Simulation summary

Crystal	Space group	System	Theory	Remark	Result
a shorted capacitor of wurtzite AlN (0001) between Pt(111) electrodes	-	8 cation planes thick, fcc Pt strained to fit the film, abrupt single-domain model, with 1/3 N added for each outermost cation at its top interface, polarized toward the top interface	RPBE on r2SCAN+rVV10 geometries	the same calculation in HSE06 missed its lab check; an electrode reconstructed	electron SBH at the interface on the tail side of the polarization vector 3.04 eV; electron SBH at the interface on the head side of the polarization vector 2.61 eV; p-type Schottky barrier with polarisation pointing away from the interface 1.28 eV; Φ_p (P pointing toward the interface) 1.71 eV
Ga2O3 in the amorphous state	-	O vacancy with one H 2.1 Å away (charge 0; as H on metal; the missing O was bonded to 2 Ga; the metals nearest to the vacant site are Ga at 1.2 Å, Ga at 2.2 Å, Ga at 3.2 Å, Ga at 3.5 Å and Ga at 3.5 Å)	HSE06 on r2SCAN geometries	not checked against measurements; a learned potential made the glass; this form is never the stable one in HSE06	standard deviation σ of the entire In, Ga and H hyperfine pattern in ESR 61.5 mT; RMS field spread σ_B of the whole In, Ga and H EPR hyperfine pattern about its center of gravity (largest single-nucleus contribution excluded) 9.9 mT; spin-density participation ratio normalised to a cell of about 180 atoms 0.023
polar orthorhombic hafnium oxide	Pca21	(O_i + Ti_Hf) complex, charge -1, spin 1/2, about C1 symmetry, nucleus: Hf with 7 O at 2.06 to 2.23 Å, 2.06 Å from the atom with the most spin	HSE06	this charge is never the stable one; the electron may be partly the host's own	net unpaired spin inside the atomic Voronoi polyhedron -0.009 electrons; site-projected net spin of p character (PAW sphere) -0.001 electrons; d contribution to the site's PAW-sphere spin magnetisation -0.010 electrons
TiSi2 (titanium disilicide)	Fddd	Os in solid solution, chemical-potential range limited by precipitation of the pure elements or by vacancies forming spontaneously, without other compounds as competing phases	r²SCAN	not checked against measurements	Ti-rich equilibrium activation enthalpy of interstitial diffusion, with its most stable site as the zero of energy 2.50 eV; Si-rich equilibrium activation enthalpy of interstitial diffusion, with its most stable site as the zero of energy 4.04 eV
alpha-alumina	-	(H_i + Ca_Al) complex, charge +2, spin 1, about C1 symmetry, nucleus: Ca with 6 O at 2.08 to 2.42 Å, part of the defect, 4.11 Å from the atom with the most spin	HSE06	-	⁴³Ca quadrupolar coupling constant C_Q 4.94 MHz; η_EFG 0.74; net unpaired spin inside the atomic Voronoi polyhedron 0.028 electrons; net s-electron spin within the atom's projector augmented-wave sphere 0.008 electrons; site-projected net spin of p character (PAW sphere) 0.010 electrons; d contribution to the site's PAW-sphere spin magnetisation 0.016 electrons
post-reactive complex in the gas-phase reaction of Ta(CH3O)3(OH)2 with H2O to give Ta(CH3O)2(OH)3 and CH3OH	-	spin multiplicity 1	ωB97X-D3(BJ)	-	S − ΣS(free reactants) at 298 K, 1 bar -154.1 J/(mol K); Hirshfeld partial charge summed over the first reactant's atoms 0.06 e
a free-standing (100) film of 6 cation layers cut from polar orthorhombic (Pca21) Hf0.5Zr0.5O2	-	polar axis c, Hf and Zr in alternate planes, 1×2 cell, bare, doped with 2 Lu for Hf and 1 O vacancy per 51 Å² cell, dopants in the middle layers	LDA on r2SCAN+rVV10 geometries	not checked against measurements; includes a rearrangement of a face	Lu doping energy relative to bixbyite Lu2O3 as reactant and monoclinic HfO2 as product 0.403 eV per Lu
amorphous InGaZnO4 surface with 6.9 OH groups per nm²	-	band of the O-H stretch of hydrogen-bonded OH bonded to Mo (one mode per cell) at the reacting site after the step O-MoO2Cl* + H2O → O-MoO2(OH)* + HCl (earlier: MoO2Cl2 binds at O-H and loses Cl as HCl), slab model with a cell area of 1.2 nm²	rev-vdW-DF2	one small patch, and a learned potential made the glass; the product may have lower forms	mean length of the bonds involved in the stretch 1.081 Å
bixbyite yttrium oxide	-	(H_i + Si_Y) complex, charge 0, C3 symmetry, local vibrational mode: the 4th highest of 4	r²SCAN	the structure may be metastable in r2SCAN	proportion of the vibrational mode's kinetic energy carried by an O neighbour 1.68 Å away from the Si of the defect (greatest share of 3 such neighbours) 0.28; fractional contribution to the mode's kinetic energy from the 2nd largest contributor of 3 oxygen atoms 1.68 Å from the defect's silicon 0.28; kinetic energy distribution (KED) fraction for the 3rd most contributing of 3 O atoms located 1.68 Å from the defect Si 0.27; KE(defect Si)/KE(mode) 0.15
Al(C2H5)2F adsorbed on the ZrAl3(110) surface, D0₂₃ structure, Al-terminated	-	-	rev-vdW-DF2	some starts fell apart, so it may be short-lived	shortest Al(adsorbate)–Al(surface) bond length 2.62 Å; shortest Al–Zr bond length between adsorbate and surface 2.94 Å; shortest C–Al bond length between adsorbate and surface 2.16 Å; shortest F–Al bond length between adsorbate and surface 1.88 Å; longest Al-C bond length in the adsorbate 2.31 Å; carbon–carbon bond length in the adsorbate 1.53 Å
monoclinic ZrO2	P21/c	Mg on Zr's site next to a vacancy of O, charge +1, spin 1/2, on the O site with 3 Zr at a mean 2.09 Å, about C1 symmetry, nucleus: Zr with 7 O at 2.04 to 2.28 Å, 4.64 Å from the atom with the most spin	HSE06	this charge is never the stable one; the isotropic part lacks core polarization	axial hyperfine parameter b of ⁹¹Zr (defined by A∥ = a + 2b) -1.04 MHz
H3PO4-induced splitting of AlF2(H2O)-NHAl(OH)2(H2O) (AlN model cluster) at its Al–N bond under aqueous conditions	-	extra explicit waters: 3, etchant: 1 M, path: new group binds to the metal first	ωB97M-V/SMD//B3LYP-D4	this method missed its lab check; includes the metal's uptake of water; the metal may hold too few waters; forms with a further bridge, which can be much lower, were left out	free energy of the pre-reaction complex with respect to the isolated reactants at 25 °C -29.6 kJ mol⁻¹; Gibbs free energy of the first transition state (Al-O bond formation) relative to the separated reactants at 25 °C -15.5 kJ mol⁻¹; free energy at 25 °C of the intermediate with the bond unbroken and a new non-aqua ligand on the metal centre, relative to the isolated reactants -52.8 kJ mol⁻¹; G(product complex) − G(separated reactants) at 25 °C -109.9 kJ mol⁻¹